Simulation summary

- isolated Au adatom at the A-type step (square microfacet) of Ni(111): RPBE (remark: the same calculation in r2SCAN+rVV10 missed its lab check on barriers) hopping barrier on the upper terrace 0.072 eV, hopping barrier along the step's foot 0.256 eV, barrier for descending the step by a hop, from its upper edge 0.300 eV, Ehrlich-Schwoebel barrier by a hop (descent saddle less terrace saddle) 0.141 eV, barrier for descending the step by exchange, from its upper edge 0.593 eV, Ehrlich-Schwoebel barrier by exchange (descent saddle less terrace saddle) 0.434 eV
- one adsorbed Rh atom at an A-type step (square microfacet) of Rh(111) with an alternating Rh–Si step edge: RPBE (remark: the same calculation in r2SCAN+rVV10 missed its lab check on barriers; the adatom is metastable, as it's lower once it enters or rearranges the surface; the added element's arrangement is assumed) hopping barrier on the upper terrace 0.128 eV, hopping barrier along the step's foot 0.823 eV, barrier for descending the step by a hop, from its upper edge 0.556 eV, Ehrlich-Schwoebel barrier by a hop (descent saddle less terrace saddle) -0.319 eV, barrier for descending the step by exchange, from its upper edge 0.094 eV, Ehrlich-Schwoebel barrier by exchange (descent saddle less terrace saddle) -0.781 eV
- isolated Ru adatom at the B-type step of Ru(0001), triangular microfacet, with every third step-edge site occupied by Mg: GGA-PBEsol (remark: the same calculation in r2SCAN+rVV10 missed its lab check on barriers; the adatom is metastable, as it's lower once it enters or rearranges the surface; functionals disagree on its spin; the added element's arrangement is assumed) hopping barrier on the upper terrace 0.792 eV, hopping barrier along the step's foot 1.249 eV, barrier for descending the step by a hop, from its upper edge 0.968 eV, Ehrlich-Schwoebel barrier by a hop (descent saddle less terrace saddle) 0.344 eV, barrier for descending the step by exchange, from its upper edge 0.571 eV, Ehrlich-Schwoebel barrier by exchange (descent saddle less terrace saddle) -0.053 eV
- one adsorbed Ir atom at an A-type step (square microfacet) of Ir(111) with an alternating Ir–Mg step edge: r²SCAN+rVV10 (remark: this method missed its lab check on barriers; the adatom is metastable, as it's lower once it enters or rearranges the surface; the added element's arrangement is assumed) hopping barrier on the upper terrace 0.470 eV, hopping barrier along the step's foot 1.439 eV, barrier for descending the step by a hop, from its upper edge 1.155 eV, Ehrlich-Schwoebel barrier by a hop (descent saddle less terrace saddle) 0.402 eV, barrier for descending the step by exchange, from its upper edge 0.182 eV, Ehrlich-Schwoebel barrier by exchange (descent saddle less terrace saddle) -0.571 eV
- single Cu adatom at an Ag-substituted B-type step of Cu(111), with every second edge atom replaced by Ag: GGA-PBEsol (remark: the same calculation in r2SCAN+rVV10 missed its lab check on barriers; the adatom is metastable, as it's lower once it enters or rearranges the surface; the added element's arrangement is assumed) hopping barrier on the upper terrace 0.070 eV, hopping barrier along the step's foot 0.553 eV, barrier for descending the step by a hop, from its upper edge 0.719 eV, Ehrlich-Schwoebel barrier by a hop (descent saddle less terrace saddle) 0.583 eV, barrier for descending the step by exchange, from its upper edge 0.101 eV, Ehrlich-Schwoebel barrier by exchange (descent saddle less terrace saddle) -0.035 eV
- Mo self-adatom at a close-packed step on Mo(110), Mg impurities filling alternate edge positions: RPBE (remark: the same calculation in r2SCAN+rVV10 missed its lab check on barriers; the adatom is metastable, as it's lower once it enters or rearranges the surface; the added element's arrangement is assumed) hopping barrier on the upper terrace 0.589 eV, hopping barrier along the step's foot 0.915 eV, barrier for descending the step by a hop, from its upper edge 2.052 eV, Ehrlich-Schwoebel barrier by a hop (descent saddle less terrace saddle) 1.703 eV, barrier for descending the step by exchange, from its upper edge 0.552 eV, Ehrlich-Schwoebel barrier by exchange (descent saddle less terrace saddle) 0.203 eV
- stepped W(110) surface with a single Rh adatom at a close-packed step: GGA-PBEsol (remark: the same calculation in r2SCAN+rVV10 missed its lab check on barriers) hopping barrier on the upper terrace 0.825 eV, hopping barrier along the step's foot 0.548 eV, barrier for descending the step by a hop, from its upper edge 1.235 eV, Ehrlich-Schwoebel barrier by a hop (descent saddle less terrace saddle) 0.663 eV, barrier for descending the step by exchange, from its upper edge 1.562 eV, Ehrlich-Schwoebel barrier by exchange (descent saddle less terrace saddle) 0.990 eV
- one adsorbed Al atom at an A-type step (square microfacet) of Al(111) with an alternating Al–Si step edge: r²SCAN+rVV10 (remark: this method missed its lab check on barriers; the adatom is metastable, as it's lower once it enters or rearranges the surface; the added element's arrangement is assumed) hopping barrier on the upper terrace 0.051 eV, hopping barrier along the step's foot 0.515 eV, barrier for descending the step by a hop, from its upper edge 0.361 eV, Ehrlich-Schwoebel barrier by a hop (descent saddle less terrace saddle) 0.132 eV, barrier for descending the step by exchange, from its upper edge 0.002 eV, Ehrlich-Schwoebel barrier by exchange (descent saddle less terrace saddle) -0.227 eV
- isolated Cu(ads) at step B (triangular microfacet) of Pt(111): GGA-PBEsol (remark: the same calculation in r2SCAN+rVV10 missed its lab check on barriers) hopping barrier on the upper terrace 0.179 eV, hopping barrier along the step's foot 0.323 eV, barrier for descending the step by a hop, from its upper edge 0.486 eV, Ehrlich-Schwoebel barrier by a hop (descent saddle less terrace saddle) 0.275 eV, barrier for descending the step by exchange, from its upper edge 0.858 eV, Ehrlich-Schwoebel barrier by exchange (descent saddle less terrace saddle) 0.647 eV
- a single Co adatom at a B step (with a triangular microfacet) of Co(0001): RPBE (remark: the same calculation in r2SCAN+rVV10 missed its lab check on barriers) hopping barrier on the upper terrace 0.105 eV, hopping barrier along the step's foot 0.331 eV, barrier for descending the step by a hop, from its upper edge 0.757 eV, Ehrlich-Schwoebel barrier by a hop (descent saddle less terrace saddle) 0.685 eV, barrier for descending the step by exchange, from its upper edge 0.287 eV, Ehrlich-Schwoebel barrier by exchange (descent saddle less terrace saddle) 0.215 eV
- stepped Ag(100) surface with a single W adatom at a close-packed step: GGA-PBEsol (remark: the same calculation in r2SCAN+rVV10 missed its lab check on barriers; the adatom is metastable, as it's lower once it enters or rearranges the surface) hopping barrier on the upper terrace 0.402 eV, hopping barrier along the step's foot 0.518 eV, barrier for descending the step by a hop, from its upper edge 1.116 eV, Ehrlich-Schwoebel barrier by a hop (descent saddle less terrace saddle) 0.788 eV, barrier for descending the step by exchange, from its upper edge 0.298 eV, Ehrlich-Schwoebel barrier by exchange (descent saddle less terrace saddle) -0.030 eV